1. the aqueous cleavage of the Si-F bond of Si(OH)F2-F by water (helped by HF), 3 further explicit waters, etchant at 1 mol/L, associative path: LC-ωPBE-D3(BJ)/SMD//B3LYP-D4 (remark: this method missed its lab check) Gibbs energy barrier at 25 °C (largest rise from the reactants or any minimum reached first, even off the path) 63.2 kJ/mol, log10 of the Eyring rate per bond in s⁻¹ (25 °C, 1 mol/L of etchant) 1.7
2. otherwise adsorbate-free Ge(001)-(2×1), reaction SiH2Cl* → SiH2* + Cl* (decomposition of an adsorbed fragment; the group's Cl moves to a surface Ge atom that is bonded to its site, and its Si atom bonds to a surface Ge atom that is bonded to its site) at neighbouring atoms of two dimers in one row (Ge-SiH2Cl and Ge-Cl), 2.56 nm² simulation cell: r2SCAN+rVV10 zero-point correction to the activation barrier -0.02 eV, zero-point correction to the reaction energy -0.02 eV
3. reaction TiF* + H* → Ti* + HF* on Si-terminated C49-TiSi2(021) (axes a < c < b): harmonic transition-state theory on r2SCAN+rVV10//rev-vdW-DF2 (remark: the same calculation in rev-vdW-DF2 missed its lab check on barriers; only an estimate, as no saddle converged) log10 of the forward rate constant in s⁻¹ (200 °C, per site at unit coverages) -19.2, log10 of the forward rate constant in s⁻¹ (300 °C, per site at unit coverages) -13.7, log10 of the forward rate constant in s⁻¹ (400 °C, per site at unit coverages) -9.7, log10 of the backward rate constant in s⁻¹ (300 °C, per site at unit coverages) 8.3
4. amorphous TiO2 surface bearing 4.1 OH groups per nm², reaction [C2H3O2]* + MoO2Cl2 → Cl* + [C2H3O2]MoO2Cl* at a full inhibitor layer of acetic acid (bound by AcOH + OH* → C2H3O2* + H2O; 4.1 per nm²), less one molecule per cell,, surface cell area 1.46 nm², p = 10 Pa: transition-state theory on r2SCAN+rVV10 (remark: not checked against measurements; from a constrained structure, not a true saddle; one patch of a glass that a learned potential made; with estimated vibrations) log10 of the prefactor of the reaction from the adsorbed state in s⁻¹ (400 °C) 13.2, log10 of the rate constant of the reaction from the adsorbed state in s⁻¹ (400 °C) 7.6
5. amorphous SiO2 surface bearing 4.1 OH groups per nm², H2 adsorbed on a full inhibitor layer of benzotriazole (bound by benzotriazole + OH* → C6H4N3* + H2O; 2.1 per nm²), 1.45 nm² periodic slab model: transition-state theory on HSE06-D3(BJ)//r2SCAN+rVV10 (remark: r2SCAN+rVV10 missed its lab check on layers' densities and losses; one patch of a glass that a learned potential made; the slab has a lower form) log10 of the rate constant of molecular desorption in s⁻¹ (150 °C) 12.1, log10 of the rate constant of molecular desorption in s⁻¹ (250 °C) 12.1, log10 of the rate constant of molecular desorption in s⁻¹ (350 °C) 12.1, log10 of the rate constant of molecular desorption in s⁻¹ (450 °C) 12.1
6. amorphous HfO2 surface bearing 6.7 OH groups per nm², H2O adsorbed on a full inhibitor layer of butanethiol (bound by BuSH + OH* → C4H9S* + H2O; 3.3 per nm²), 1.19 nm² periodic slab model: transition-state theory on HSE06-D3(BJ)//r2SCAN+rVV10 (remark: r2SCAN+rVV10 missed its lab check on layers' densities and losses; one patch of a glass that a learned potential made) Arrhenius activation energy of molecular desorption (250 °C) 0.44 eV, log10 of the rate constant of molecular desorption in s⁻¹ (150 °C) 10.9, log10 of the rate constant of molecular desorption in s⁻¹ (250 °C) 11.9, log10 of the rate constant of molecular desorption in s⁻¹ (350 °C) 12.6, log10 of the rate constant of molecular desorption in s⁻¹ (450 °C) 13.1
7. SiMe3Cl adsorbed on a free monolayer of h-BN, associative (non-dissociative) adsorption at 0.74 nm⁻²: r2SCAN+rVV10 shortest nonbonded distance from adsorbate Cl to surface B 3.54 Å
8. NH3 adsorption complex on clean W(110), associative (non-dissociative) adsorption at 0.88 nm⁻²: rev-vdW-DF2 (remark: the same calculation in r2SCAN+rVV10 missed its lab check) adsorption energy (negative if bound) -1.22 eV
9. reaction Al(CH3)2Cl* + IrF6* → Al(CH3)2ClF* + IrF5* on the Al/Ir-terminated IrAl(110) surface: r2SCAN+rVV10//rev-vdW-DF2 (remark: the same calculation in rev-vdW-DF2 missed its lab check; the surface itself rearranges; further bonds break past the saddle) activation barrier from the separately adsorbed reactants 0.25 eV
10. the gas-phase reaction SiF2I2 → SiF2 + I2: optB88-vdW//PBE0-D3(BJ) (remark: not checked against measurements) reaction enthalpy at 298 K 246.7 kJ/mol
11. a-In–Ga–Zn–O with cation ratio In:Ga:Zn = 1:1:2, H atom (neighbours Zn at 1.71 Å (which has 3 O), In at 1.91 Å (5 O); nearest O at 2.65 and 2.67 Å) at interstitial H (charge -1; as H on metal; nearest metals Zn at 1.7 Å, In at 1.9 Å, Zn at 3.2 Å, Ga at 3.3 Å and Ga at 3.3 Å): HSE06 on r2SCAN geometries (remark: such values missed their lab check, which had only other elements; a learned potential made the glass; usually not the lowest form at this charge) quadrupole coupling C_Q of ²H 0.077 MHz, field-gradient asymmetry η 0.04
12. gaseous Mo(O2CH)2⁺, quartet, cation of: bis(formato)molybdenum: ωB97X-D3(BJ) Hirshfeld charge on the Mo atom 1.04 e, Hirshfeld charge on each formato ligand -0.02 e, Hirshfeld spin population on the Mo atom 2.72, Hirshfeld spin population on each formato ligand 0.14
13. amorphous In-Ga-Zn oxide (In:Ga:Zn = 1:3:2): HSE06 (remark: a learned potential made the glass; not checked against measurements) mean electron effective mass 0.281 m_e
14. amorphous In-Zn mixed oxide with a molar In-to-Zn ratio of 1:3, H atom (neighbours Zn at 1.77 Å (which has 3 O), In at 1.87 Å (5 O); nearest O at 2.55 and 2.69 Å) at an O vacancy holding one H (charge +1; as H on metal; the missing O was bonded to 3 In and 1 Zn; nearest metals Zn at 2.0 Å, In at 2.1 Å, In at 2.2 Å, In at 2.7 Å and Zn at 2.8 Å): r²SCAN (remark: such values missed their lab check, which had only other elements; a learned potential made the glass) quadrupole coupling C_Q of ²H 0.045 MHz, field-gradient asymmetry η 0.62
15. MoP in #187, freestanding 1.75-nm-thick (0001)-oriented thin film, thickness 11 atomic layers, two Mo-terminated surfaces, plus an ordered top-side H adlayer, areal density 5.5 at./nm², T = 300 K, I ∥ [11-20]: PBEsol + non-self-consistent spin-orbit coupling on rescaled r2SCAN geometries (remark: not checked against measurements) ballistic conductance per width 12.4 G₀/nm, ballistic conductance per cross-sectional area 0.555 ×10¹⁵ S/m², ratio to the bulk's ballistic conductance per area 0.884, ratio to the bulk's conductivity (at the same constant relaxation time) 0.497, ratio to the clean film's ballistic conductance (along the same crystal direction) 0.904
16. a-In–Ga–Zn–O with cation ratio In:Ga:Zn = 2:2:1, In atom (with a share of the trapped electrons; neighbours O at 2.15, 2.17, 2.19 and 2.30 Å; nearest metal In at 2.91 Å; 2.95 Å from the defect) at interstitial H (charge -1; as a hydroxyl; nearest metals Zn at 2.5 Å, Ga at 2.5 Å, In at 2.8 Å, Zn at 2.8 Å and In at 3.0 Å): r²SCAN (remark: a learned potential made the glass; metals trap two of the electrons, and in HSE06 such forms are almost never as stable as charge +1) gain of s electrons in the atom's sphere (relative to the same atom without the defect) 0.10
17. gaseous RhClBr2⁺, quartet, cation of: dibromochlororhodium: PBE0-D3(BJ)//ωB97X-D3(BJ) (remark: a ground state's spin is unsure; the ion may have a lower form) electronic energy of the doublet relative to the quartet 0.19 eV
18. interstitial C inside the layer in free-standing monolayer 1T-HfS2: dielectric-dependent range-separated hybrid r2SCAN (remark: a further charge may be stable) most stable charge with Fermi level in mid gap 0.00 e, highest stable charge 2 e, lowest stable charge -1 e
19. AlF(CH3CH(CH2)CH3)3 adsorbed on the mixed Al–Rh termination of RhAl(110): optB88-vdW//rev-vdW-DF2 (remark: the same calculation in rev-vdW-DF2 missed its lab check) formation energy (against Al(s), CH4(g), HF(g) and H2(g)) 4.11 eV
20. the gas-phase dissociative ionization e⁻ + Ta(NMe2)5 → Ta(NMe2)4 + NMe2⁺ + 2 e⁻: r2SCAN-D4//ωB97X-D3(BJ) (remark: not checked against measurements; a ground state's spin is unsure; the ion is taken intact, though it has a lower isomer) thermochemical threshold energy at 0 K 11.41 eV
21. the reaction Ru(C2H4)Cp(CO)2* → RuCp(CO)2* + C2H4* on Ru(10-11): optB88-vdW//rev-vdW-DF2 (remark: the same calculation in rev-vdW-DF2 missed its lab check; a ligand is bound by another atom than usual; DFT didn't follow the whole path) activation barrier from the adsorbed reactant 0.69 eV
22. perovskite-phase CaZrO3, epitaxial (110) film at 0% misfit strain, P-1 symmetry, apc ≤ bpc, single-domain state at 0 K, strain held fixed: GGA-PBEsol (remark: not checked against measurements) permittivity between fields of ±1 MV/cm (normal to the film) 51.5, polarization induced by 1 MV/cm (normal to the film) 4.47 μC/cm², energy density stored at 1 MV/cm (normal to the film) 2.21 J/cm³
23. Hf_Ta substitutional defect in amorphous Ru50Ta50, arithmetic mean over sites: RPBE on r2SCAN geometries (remark: not checked against measurements; a learned potential made the glass; only 2 sites gave a value; sites were chosen for an easy hop of the host's atom) binding energy to a neighbouring Ta vacancy (positive if they attract) 0.20 eV, barrier to hop into a neighbouring Ta vacancy 0.53 eV
24. the aqueous cleavage of the Ge-O bond of Ge(OH)F2-OGe(OH)3 (a cluster model of GeO2) by F⁻, 3 further explicit waters, etchant at 1 mol/L, an alternative to the lowest path found, associative path: r2SCAN-D4/SMD//B3LYP-D4 (remark: this method missed its lab check) Gibbs energy barrier at 25 °C (largest rise from the reactants or any minimum reached first) 35.7 kJ/mol